Relaxed structures from a DFT study of Mg at the coincidence interface of Ir(111) with Ta-terminated WC-type TaN(0001)

They can include metastable forms and reference structures, such as a clean host or a free molecule. Learned potentials proposed many of the starting structures, and made any amorphous part.

A periodic cell (Ir95MgN39Ta52), relaxed in r2SCAN with the first 42 atoms held:
187
Lattice="10.8748 0 0 -5.4374 9.4178 0 -5.4374 3.1393 24.319" pbc="T T T"
N 0.795 2.905 20.418
N 3.692 3.577 20.423
N -1.303 5.081 20.423
N 1.629 5.771 20.401
N -6.347 6.482 20.418
N -0.437 7.926 20.418
N 2.497 8.655 20.423
N -4.267 4.31 20.462
N -3.405 7.219 20.454
N -5.475 9.406 20.454
N -2.546 10.105 20.454
N 0.405 10.814 20.462
N -7.564 11.607 20.462
Ta 5.283 3.018 21.908
Ta -2.583 3.983 21.908
Ta 0.355 4.648 21.879
Ta 3.238 5.229 21.879
Ta -4.751 5.972 21.906
Ta -1.693 6.804 21.905
Ta 1.294 7.435 21.879
Ta -6.691 8.131 21.905
Ta -3.809 8.91 21.89
Ta -0.793 9.563 21.906
Ta -8.689 10.312 21.908
Ta -5.882 11.196 21.906
Ta -3.043 11.796 21.905
Ir 1.629 5.771 24.042
Ir 0.355 3.316 24.122
Ir 3.125 3.526 24.098
Ir -1.063 5.597 24.098
Ir -6.483 5.896 24.122
Ir -5.123 8.137 24.125
Ir 0.139 8.101 24.122
Ir -8.05 8.189 24.098
Ir -2.482 8.158 24.125
Ir -3.821 10.435 24.125
Ir -3.694 5.772 24.177
Ir -6.584 10.38 24.177
Ir -1.148 10.579 24.177
Ir -2.432 3.304 24.312
Ir -5.079 3.487 24.312
Ir -9.352 10.521 24.312
Ir 3.026 1.805 2.133
Ir 5.732 1.825 2.091
Ir 0.284 1.899 2.133
Ir 8.43 1.877 2.095
Ir -1.115 4.213 2.107
Ir 1.649 4.201 2.085
Ir 4.344 4.169 2.096
Ir 7.033 4.187 2.099
Ir -2.504 6.55 2.136
Ir 0.258 6.539 2.089
Ir 5.649 6.545 2.135
Ir 2.977 6.576 2.088
Ir -1.052 8.87 2.132
Ir 1.657 8.927 2.1
Ir 4.361 8.963 2.13
Ir -3.812 8.912 2.199
Ir 4.356 1.047 4.327
Ir -1.086 1.081 4.331
Ir 7.073 1.056 4.314
Ir -2.454 3.427 4.316
Ir 0.263 3.444 4.309
Ir 2.98 3.413 4.324
Ir 5.701 3.412 4.297
Ir -3.832 5.763 4.325
Ir -1.088 5.774 4.325
Ir 1.627 5.769 4.309
Ir 4.321 5.76 4.321
Ir -2.443 8.104 4.338
Ir 0.283 8.111 4.321
Ir 2.986 8.12 4.323
Ir 1.63 1.073 4.358
Ir -5.182 8.122 4.358
Ir -1.09 2.628 6.528
Ir 4.331 2.647 6.514
Ir 7.056 2.633 6.503
Ir -2.428 4.994 6.531
Ir 5.708 4.983 6.522
Ir -3.797 7.34 6.543
Ir -2.453 9.701 6.539
Ir 0.249 9.703 6.534
Ir 2.977 9.67 6.526
Ir 1.618 2.644 6.556
Ir 0.274 4.982 6.561
Ir 2.975 4.98 6.567
Ir -1.083 7.349 6.551
Ir 1.619 7.33 6.565
Ir 4.337 7.319 6.553
Ir -5.166 9.693 6.556
Ir 8.399 1.795 8.702
Ir 5.685 1.883 8.685
Ir 7.101 4.211 8.695
Ir 4.37 4.261 8.746
Ir -2.433 6.58 8.745
Ir 4.344 8.879 8.748
Ir 0.203 1.802 8.757
Mg 2.935 1.883 8.823
Ir -1.06 4.163 8.751
Ir 1.623 4.229 8.792
Ir 0.248 6.554 8.8
Ir 2.978 6.564 8.793
Ir 5.744 6.561 8.77
Ir -3.831 8.895 8.756
Ir -1.116 8.937 8.764
Ir 1.571 8.908 8.755
Ir -2.431 3.315 10.875
Ir 5.754 3.482 10.863
Ir 1.505 10.49 10.889
Ir 0.346 3.345 11.045
Ir -3.699 5.733 11.006
Ir -2.46 8.183 11.045
Ir -6.629 10.387 11.015
Ir -1.173 10.609 11.049
Ir 3.093 3.563 11.127
Ir -1.046 5.622 11.084
Ir 4.362 5.867 11.058
Ir -5.138 8.096 11.067
Ir 0.163 8.095 11.079
Ir 2.834 8.148 11.076
Ir -3.885 10.43 11.104
Ir 1.621 5.774 11.187
Ta -0.441 1.771 13.286
Ta 2.414 2.363 13.297
Ta 5.295 3.03 13.289
Ta -2.58 3.98 13.284
Ta 0.348 4.646 13.322
Ta 3.243 5.229 13.33
Ta -4.74 5.979 13.289
Ta -1.696 6.804 13.287
Ta 1.303 7.446 13.329
Ta 4.184 8.138 13.293
Ta -3.813 8.901 13.292
Ta -0.774 9.57 13.286
Ta 2.179 10.324 13.288
N -2.118 2.188 14.737
N -4.261 4.321 14.739
N -3.402 7.221 14.739
N -5.472 9.407 14.736
N -2.54 10.102 14.738
N 0.405 10.815 14.741
N 0.8 2.901 14.778
N 3.7 3.578 14.776
N -1.3 5.082 14.773
N 1.63 5.772 14.798
N 4.532 6.485 14.781
N -0.438 7.932 14.778
N 2.499 8.66 14.778
Ta 2.471 2.383 16.166
Ta 5.395 3.105 16.161
Ta -2.561 3.848 16.159
Ta 0.372 4.57 16.176
Ta 3.301 5.283 16.179
Ta -4.655 6.009 16.164
Ta -1.722 6.74 16.164
Ta 1.219 7.464 16.179
Ta -6.73 8.193 16.167
Ta -3.806 8.911 16.157
Ta -0.869 9.628 16.163
Ta 2.061 10.366 16.162
Ta -5.895 11.098 16.162
N 0.795 2.873 17.598
N 3.726 3.583 17.599
N -4.233 4.318 17.599
N -1.312 5.052 17.598
N 1.63 5.772 17.6
N -6.317 6.497 17.599
N -3.397 7.22 17.597
N -0.463 7.945 17.599
N 2.478 8.68 17.599
N -5.477 9.402 17.597
N -2.547 10.111 17.597
N 0.384 10.838 17.599
N -7.571 11.578 17.598
Ta 5.392 3.103 19.038
Ta -2.563 3.848 19.037
Ta 0.37 4.57 19.022
Ta 3.299 5.281 19.022
Ta -4.657 6.008 19.033
Ta -1.725 6.739 19.03
Ta 1.219 7.463 19.022
Ta -6.73 8.192 19.031
Ta -3.808 8.911 19.033
Ta -0.87 9.627 19.033
Ta -8.816 10.365 19.038
Ta -5.897 11.097 19.033
Ta -2.969 11.801 19.03

A periodic cell (Ir95MgN39Ta52), relaxed in r2SCAN with the first 42 atoms held:
187
Lattice="10.8748 0 0 -5.4374 9.4178 0 -5.4374 3.1393 24.319" pbc="T T T"
N 0.795 2.905 20.418
N 3.692 3.577 20.423
N -1.303 5.081 20.423
N 1.629 5.771 20.401
N -6.347 6.482 20.418
N -0.437 7.926 20.418
N 2.497 8.655 20.423
N -4.267 4.31 20.462
N -3.405 7.219 20.454
N -5.475 9.406 20.454
N -2.546 10.105 20.454
N 0.405 10.814 20.462
N -7.564 11.607 20.462
Ta 5.283 3.018 21.908
Ta -2.583 3.983 21.908
Ta 0.355 4.648 21.879
Ta 3.238 5.229 21.879
Ta -4.751 5.972 21.906
Ta -1.693 6.804 21.905
Ta 1.294 7.435 21.879
Ta -6.691 8.131 21.905
Ta -3.809 8.91 21.89
Ta -0.793 9.563 21.906
Ta -8.689 10.312 21.908
Ta -5.882 11.196 21.906
Ta -3.043 11.796 21.905
Ir 1.629 5.771 24.042
Ir 0.355 3.316 24.122
Ir 3.125 3.526 24.098
Ir -1.063 5.597 24.098
Ir -6.483 5.896 24.122
Ir -5.123 8.137 24.125
Ir 0.139 8.101 24.122
Ir -8.05 8.189 24.098
Ir -2.482 8.158 24.125
Ir -3.821 10.435 24.125
Ir -3.694 5.772 24.177
Ir -6.584 10.38 24.177
Ir -1.148 10.579 24.177
Ir -2.432 3.304 24.312
Ir -5.079 3.487 24.312
Ir -9.352 10.521 24.312
Ir 3.023 1.803 2.127
Ir 5.726 1.82 2.094
Ir 0.277 1.902 2.138
Ir 8.422 1.875 2.094
Ir -1.126 4.213 2.096
Ir 1.646 4.196 2.084
Ir 4.342 4.162 2.098
Ir 7.031 4.184 2.094
Ir -2.509 6.535 2.126
Ir 0.251 6.533 2.09
Ir 5.648 6.537 2.133
Ir 2.973 6.572 2.085
Ir -1.057 8.864 2.132
Ir 1.651 8.923 2.095
Ir 4.352 8.957 2.134
Ir -3.806 8.899 2.201
Ir 4.354 1.038 4.327
Ir 7.068 1.048 4.311
Ir -1.095 1.076 4.328
Ir -2.46 3.425 4.312
Ir 0.265 3.427 4.309
Ir 2.974 3.411 4.323
Ir 5.687 3.401 4.31
Ir -3.837 5.757 4.328
Ir -1.094 5.77 4.324
Ir 1.618 5.764 4.307
Ir 4.314 5.754 4.317
Ir -2.459 8.114 4.341
Ir 0.278 8.1 4.32
Ir 2.988 8.12 4.31
Ir 1.619 1.067 4.352
Ir -5.189 8.112 4.352
Ir -1.1 2.619 6.524
Ir 1.596 2.64 6.545
Ir 4.315 2.638 6.523
Ir 7.055 2.62 6.505
Ir -2.424 4.991 6.535
Ir 5.698 4.979 6.526
Ir -3.806 7.332 6.539
Ir -1.082 7.335 6.549
Ir 4.324 7.315 6.543
Ir -5.19 9.68 6.549
Ir -2.467 9.689 6.539
Ir 0.251 9.674 6.533
Ir 2.969 9.655 6.52
Ir 0.262 4.982 6.557
Ir 2.953 4.99 6.567
Ir 1.612 7.324 6.551
Ir 2.945 1.845 8.743
Ir 8.396 1.785 8.704
Ir 5.655 1.862 8.695
Ir 4.339 4.229 8.743
Ir 7.102 4.204 8.697
Ir -2.471 6.559 8.735
Ir -3.82 8.895 8.745
Ir 1.586 8.912 8.739
Ir 4.327 8.863 8.742
Ir 0.237 1.805 8.765
Ir -1.097 4.138 8.754
Ir 1.635 4.161 8.789
Ir 2.998 6.549 8.784
Ir 5.729 6.546 8.764
Ir -1.14 8.953 8.766
Mg 0.25 6.531 8.891
Ir -2.452 3.295 10.885
Ir 5.744 3.469 10.856
Ir 1.495 10.476 10.891
Ir 0.315 3.35 11.049
Ir -3.711 5.71 11.012
Ir -5.148 8.084 11.05
Ir -2.465 8.137 11.035
Ir -6.631 10.37 11.008
Ir -1.148 10.577 11.001
Ir 3.061 3.519 11.08
Ir 4.349 5.844 11.06
Ir 0.134 8.115 11.134
Ir 2.805 8.125 11.07
Ir -3.865 10.447 11.056
Ir -1.094 5.569 11.171
Ir 1.631 5.744 11.209
Ta -0.444 1.774 13.283
Ta 2.411 2.366 13.292
Ta 5.307 3.03 13.284
Ta -2.568 3.996 13.289
Ta 0.349 4.648 13.336
Ta 3.247 5.219 13.33
Ta -4.742 5.987 13.289
Ta -1.683 6.843 13.306
Ta 1.306 7.437 13.335
Ta 4.184 8.146 13.283
Ta -3.803 8.911 13.28
Ta -0.783 9.589 13.3
Ta 2.193 10.331 13.289
N -2.113 2.195 14.741
N -4.256 4.326 14.736
N -3.403 7.227 14.74
N -5.469 9.409 14.73
N -2.539 10.107 14.738
N 0.408 10.822 14.744
N 0.802 2.9 14.779
N 3.702 3.577 14.776
N -1.297 5.089 14.78
N 1.633 5.772 14.805
N 4.532 6.488 14.777
N -0.428 7.936 14.79
N 2.502 8.666 14.777
Ta 2.473 2.385 16.166
Ta 5.398 3.108 16.161
Ta -2.558 3.853 16.162
Ta 0.375 4.571 16.181
Ta 3.304 5.284 16.18
Ta -4.654 6.013 16.163
Ta -1.72 6.745 16.171
Ta 1.223 7.466 16.183
Ta -6.728 8.195 16.163
Ta -3.805 8.914 16.154
Ta -0.865 9.632 16.168
Ta 2.064 10.37 16.162
Ta -5.892 11.099 16.161
N 0.796 2.873 17.599
N 3.727 3.585 17.6
N -4.232 4.321 17.599
N -1.311 5.054 17.601
N 1.633 5.773 17.602
N -6.315 6.5 17.599
N -3.397 7.222 17.598
N -0.46 7.947 17.602
N 2.481 8.683 17.6
N -5.475 9.403 17.595
N -2.546 10.113 17.598
N 0.386 10.841 17.601
N -7.569 11.579 17.599
Ta 5.393 3.104 19.038
Ta -2.562 3.849 19.038
Ta 0.371 4.571 19.023
Ta 3.3 5.282 19.023
Ta -4.656 6.01 19.033
Ta -1.724 6.741 19.032
Ta 1.22 7.464 19.024
Ta -6.729 8.193 19.03
Ta -3.808 8.912 19.033
Ta -0.869 9.628 19.035
Ta -8.814 10.366 19.038
Ta -5.896 11.098 19.033
Ta -2.968 11.801 19.031

A periodic cell (Ir95MgN39Ta52), relaxed in r2SCAN with the first 42 atoms held:
187
Lattice="10.8748 0 0 -5.4374 9.4178 0 -5.4374 3.1393 24.319" pbc="T T T"
N 0.795 2.905 20.418
N 3.692 3.577 20.423
N -1.303 5.081 20.423
N 1.629 5.771 20.401
N -6.347 6.482 20.418
N -0.437 7.926 20.418
N 2.497 8.655 20.423
N -4.267 4.31 20.462
N -3.405 7.219 20.454
N -5.475 9.406 20.454
N -2.546 10.105 20.454
N 0.405 10.814 20.462
N -7.564 11.607 20.462
Ta 5.283 3.018 21.908
Ta -2.583 3.983 21.908
Ta 0.355 4.648 21.879
Ta 3.238 5.229 21.879
Ta -4.751 5.972 21.906
Ta -1.693 6.804 21.905
Ta 1.294 7.435 21.879
Ta -6.691 8.131 21.905
Ta -3.809 8.91 21.89
Ta -0.793 9.563 21.906
Ta -8.689 10.312 21.908
Ta -5.882 11.196 21.906
Ta -3.043 11.796 21.905
Ir 1.629 5.771 24.042
Ir 0.355 3.316 24.122
Ir 3.125 3.526 24.098
Ir -1.063 5.597 24.098
Ir -6.483 5.896 24.122
Ir -5.123 8.137 24.125
Ir 0.139 8.101 24.122
Ir -8.05 8.189 24.098
Ir -2.482 8.158 24.125
Ir -3.821 10.435 24.125
Ir -3.694 5.772 24.177
Ir -6.584 10.38 24.177
Ir -1.148 10.579 24.177
Ir -2.432 3.304 24.312
Ir -5.079 3.487 24.312
Ir -9.352 10.521 24.312
Ir 3.032 1.811 2.126
Ir 5.734 1.831 2.092
Ir 0.293 1.899 2.141
Ir 8.432 1.882 2.099
Ir -1.116 4.226 2.104
Ir 1.656 4.206 2.087
Ir 4.349 4.173 2.1
Ir 7.036 4.196 2.095
Ir -2.502 6.546 2.127
Ir 0.26 6.543 2.085
Ir 5.656 6.548 2.136
Ir 2.981 6.579 2.088
Ir -1.05 8.875 2.138
Ir 1.662 8.932 2.095
Ir 4.366 8.966 2.129
Ir -3.806 8.913 2.198
Ir -1.081 1.087 4.329
Ir 1.627 1.09 4.341
Ir 4.366 1.052 4.329
Ir 7.091 1.07 4.298
Ir -2.447 3.438 4.312
Ir 0.277 3.448 4.321
Ir 2.989 3.423 4.325
Ir 5.698 3.414 4.314
Ir -3.825 5.774 4.33
Ir -1.084 5.774 4.308
Ir 1.632 5.779 4.308
Ir 4.33 5.77 4.32
Ir 0.29 8.119 4.32
Ir 2.993 8.128 4.321
Ir -5.173 8.128 4.356
Ir -2.433 8.126 4.356
Ir -1.086 2.635 6.532
Ir 1.622 2.649 6.549
Ir 4.331 2.647 6.535
Ir 7.07 2.634 6.501
Ir -2.416 5.005 6.52
Ir 5.716 4.997 6.53
Ir -1.064 7.352 6.541
Ir -5.161 9.699 6.544
Ir -2.441 9.714 6.549
Ir 0.275 9.709 6.522
Ir 2.984 9.683 6.521
Ir 0.281 4.998 6.555
Ir 2.985 5.004 6.563
Ir 1.622 7.348 6.565
Ir 4.348 7.333 6.553
Ir -3.779 7.354 6.557
Ir 8.411 1.808 8.696
Ir 2.962 1.893 8.749
Ir 5.686 1.923 8.696
Ir -1.053 4.186 8.745
Ir 7.121 4.229 8.7
Ir -2.421 6.561 8.735
Ir -3.813 8.917 8.749
Ir 1.623 8.911 8.744
Ir 4.361 8.891 8.746
Ir 0.265 1.815 8.767
Ir 1.647 4.213 8.796
Ir 4.362 4.25 8.753
Ir 0.281 6.539 8.788
Ir 2.987 6.582 8.796
Ir 5.768 6.573 8.778
Mg -1.086 8.959 8.828
Ir -2.417 3.341 10.87
Ir 5.778 3.527 10.888
Ir 1.517 10.51 10.866
Ir 0.332 3.379 11.048
Ir -3.686 5.77 11.016
Ir -6.612 10.41 10.996
Ir -3.835 10.483 11.05
Ir 3.078 3.559 11.091
Ir -1.038 5.677 11.053
Ir 4.364 5.889 11.064
Ir -5.128 8.124 11.066
Ir 0.182 8.119 11.095
Ir -2.445 8.212 11.114
Ir 2.841 8.167 11.09
Ir -1.123 10.674 11.076
Ir 1.627 5.796 11.189
Ta -0.451 1.768 13.283
Ta 2.39 2.372 13.293
Ta 5.284 3.017 13.291
Ta -2.593 3.959 13.287
Ta 0.343 4.644 13.324
Ta 3.24 5.224 13.329
Ta -4.745 5.963 13.291
Ta -1.698 6.777 13.299
Ta 1.299 7.437 13.328
Ta 4.183 8.132 13.294
Ta -3.816 8.897 13.287
Ta -0.803 9.553 13.295
Ta 2.179 10.311 13.277
N -2.126 2.179 14.735
N -4.269 4.31 14.741
N -3.412 7.214 14.737
N -5.478 9.403 14.736
N -2.548 10.098 14.733
N 0.391 10.804 14.737
N 0.79 2.899 14.778
N 3.692 3.574 14.776
N -1.309 5.073 14.778
N 1.626 5.769 14.799
N 4.526 6.48 14.781
N -0.447 7.918 14.784
N 2.493 8.652 14.776
Ta 2.464 2.379 16.165
Ta 5.388 3.098 16.162
Ta -2.567 3.841 16.161
Ta 0.367 4.566 16.178
Ta 3.297 5.278 16.18
Ta -4.661 6.004 16.165
Ta -1.729 6.733 16.168
Ta 1.215 7.459 16.18
Ta -6.734 8.188 16.166
Ta -3.812 8.907 16.156
Ta -0.875 9.622 16.165
Ta 2.054 10.36 16.158
Ta -5.901 11.093 16.162
N 0.791 2.87 17.598
N 3.721 3.58 17.599
N -4.237 4.314 17.599
N -1.316 5.047 17.599
N 1.627 5.768 17.6
N -6.32 6.494 17.599
N -3.402 7.217 17.597
N -0.466 7.94 17.599
N 2.474 8.677 17.599
N -5.48 9.399 17.596
N -2.552 10.108 17.596
N 0.381 10.834 17.598
N -7.575 11.573 17.598
Ta 5.39 3.101 19.038
Ta -2.565 3.845 19.038
Ta 0.368 4.568 19.022
Ta 3.297 5.28 19.023
Ta -4.659 6.007 19.034
Ta -1.727 6.738 19.031
Ta 1.217 7.461 19.023
Ta -6.732 8.191 19.031
Ta -3.81 8.909 19.033
Ta -0.872 9.625 19.033
Ta -8.818 10.363 19.037
Ta -5.899 11.095 19.033
Ta -2.971 11.799 19.03

A periodic cell (Ir95MgN39Ta52), relaxed in r2SCAN with the first 42 atoms held:
187
Lattice="10.8748 0 0 -5.4374 9.4178 0 -5.4374 3.1393 24.319" pbc="T T T"
N 0.795 2.905 20.418
N 3.692 3.577 20.423
N -1.303 5.081 20.423
N 1.629 5.771 20.401
N -6.347 6.482 20.418
N -0.437 7.926 20.418
N 2.497 8.655 20.423
N -4.267 4.31 20.462
N -3.405 7.219 20.454
N -5.475 9.406 20.454
N -2.546 10.105 20.454
N 0.405 10.814 20.462
N -7.564 11.607 20.462
Ta 5.283 3.018 21.908
Ta -2.583 3.983 21.908
Ta 0.355 4.648 21.879
Ta 3.238 5.229 21.879
Ta -4.751 5.972 21.906
Ta -1.693 6.804 21.905
Ta 1.294 7.435 21.879
Ta -6.691 8.131 21.905
Ta -3.809 8.91 21.89
Ta -0.793 9.563 21.906
Ta -8.689 10.312 21.908
Ta -5.882 11.196 21.906
Ta -3.043 11.796 21.905
Ir 1.629 5.771 24.042
Ir 0.355 3.316 24.122
Ir 3.125 3.526 24.098
Ir -1.063 5.597 24.098
Ir -6.483 5.896 24.122
Ir -5.123 8.137 24.125
Ir 0.139 8.101 24.122
Ir -8.05 8.189 24.098
Ir -2.482 8.158 24.125
Ir -3.821 10.435 24.125
Ir -3.694 5.772 24.177
Ir -6.584 10.38 24.177
Ir -1.148 10.579 24.177
Ir -2.432 3.304 24.312
Ir -5.079 3.487 24.312
Ir -9.352 10.521 24.312
Ir 3.026 1.806 2.126
Ir 5.729 1.824 2.101
Ir 0.286 1.903 2.131
Ir 8.434 1.877 2.1
Ir -1.116 4.221 2.1
Ir 1.651 4.201 2.087
Ir 4.344 4.169 2.099
Ir 7.036 4.194 2.101
Ir -2.503 6.544 2.127
Ir 0.258 6.539 2.088
Ir 5.651 6.543 2.132
Ir 2.978 6.575 2.086
Ir -1.05 8.869 2.131
Ir 1.659 8.925 2.099
Ir 4.364 8.964 2.127
Ir -3.808 8.91 2.201
Ir -1.092 1.091 4.313
Ir 4.373 1.051 4.314
Ir 7.079 1.057 4.311
Ir -2.451 3.431 4.311
Ir 0.274 3.44 4.32
Ir 2.983 3.416 4.323
Ir 5.695 3.409 4.311
Ir -3.831 5.755 4.313
Ir -1.088 5.778 4.322
Ir 1.629 5.772 4.308
Ir 4.325 5.764 4.32
Ir 0.287 8.111 4.321
Ir 2.992 8.121 4.323
Ir 1.629 1.072 4.353
Ir -5.176 8.122 4.354
Ir -2.442 8.121 4.353
Ir -1.092 2.623 6.526
Ir 4.329 2.642 6.52
Ir 7.067 2.633 6.509
Ir -2.431 4.998 6.521
Ir 5.717 4.991 6.526
Ir -3.799 7.338 6.539
Ir -5.176 9.69 6.539
Ir -2.451 9.707 6.54
Ir 0.261 9.703 6.525
Ir 2.989 9.676 6.52
Ir 1.615 2.636 6.556
Ir 0.276 4.991 6.561
Ir 2.981 4.992 6.56
Ir 1.628 7.334 6.56
Ir 4.353 7.329 6.555
Ir -1.082 7.353 6.556
Ir 8.419 1.796 8.696
Ir 2.966 1.875 8.742
Ir 5.665 1.88 8.696
Ir 4.355 4.235 8.75
Ir 7.113 4.223 8.695
Ir -2.415 6.563 8.742
Ir 4.335 8.878 8.742
Ir 0.242 1.834 8.756
Ir -1.066 4.18 8.75
Ir 1.634 4.193 8.793
Ir 5.731 6.54 8.757
Ir 0.259 6.557 8.794
Ir 2.994 6.566 8.794
Mg -3.809 8.911 8.831
Ir -1.088 8.942 8.758
Ir 1.596 8.901 8.751
Ir -2.42 3.327 10.872
Ir 5.768 3.49 10.873
Ir 1.536 10.499 10.873
Ir -3.705 5.754 10.99
Ir -6.594 10.4 10.988
Ir -1.128 10.578 10.988
Ir 0.327 3.366 11.057
Ir 3.073 3.514 11.085
Ir -1.05 5.65 11.085
Ir 4.364 5.849 11.059
Ir -5.164 8.108 11.103
Ir -2.435 8.139 11.103
Ir 0.195 8.102 11.059
Ir 2.862 8.153 11.086
Ir -3.828 10.487 11.104
Ir 1.63 5.772 11.179
Ta -0.459 1.774 13.287
Ta 2.397 2.382 13.3
Ta 5.3 3.018 13.286
Ta -2.592 3.971 13.285
Ta 0.348 4.649 13.327
Ta 3.242 5.224 13.327
Ta -4.741 5.963 13.288
Ta -1.69 6.802 13.3
Ta 1.296 7.442 13.327
Ta 4.181 8.132 13.3
Ta -3.808 8.912 13.284
Ta -0.788 9.58 13.288
Ta 2.18 10.327 13.286
N -2.122 2.187 14.743
N -4.266 4.315 14.743
N -3.406 7.221 14.736
N -5.474 9.406 14.737
N -2.547 10.105 14.737
N 0.4 10.813 14.744
N 0.794 2.904 14.779
N 3.694 3.575 14.777
N -1.307 5.08 14.777
N 1.629 5.771 14.799
N 4.528 6.481 14.779
N -0.437 7.928 14.779
N 2.497 8.659 14.778
Ta 2.468 2.382 16.168
Ta 5.391 3.103 16.162
Ta -2.564 3.847 16.162
Ta 0.369 4.57 16.178
Ta 3.299 5.281 16.179
Ta -4.658 6.008 16.163
Ta -1.726 6.739 16.168
Ta 1.218 7.463 16.179
Ta -6.731 8.192 16.168
Ta -3.809 8.91 16.155
Ta -0.871 9.626 16.163
Ta 2.058 10.364 16.162
Ta -5.897 11.097 16.163
N 0.792 2.872 17.599
N 3.724 3.583 17.6
N -4.236 4.317 17.6
N -1.314 5.051 17.6
N 1.629 5.771 17.6
N -6.318 6.496 17.599
N -3.399 7.219 17.597
N -0.464 7.944 17.599
N 2.476 8.68 17.6
N -5.478 9.402 17.597
N -2.549 10.11 17.597
N 0.382 10.837 17.6
N -7.573 11.577 17.599
Ta 5.391 3.102 19.038
Ta -2.564 3.847 19.038
Ta 0.369 4.57 19.022
Ta 3.298 5.281 19.022
Ta -4.658 6.008 19.033
Ta -1.726 6.739 19.031
Ta 1.218 7.462 19.023
Ta -6.731 8.192 19.031
Ta -3.809 8.91 19.033
Ta -0.871 9.626 19.033
Ta -8.816 10.364 19.038
Ta -5.898 11.097 19.033
Ta -2.97 11.8 19.031
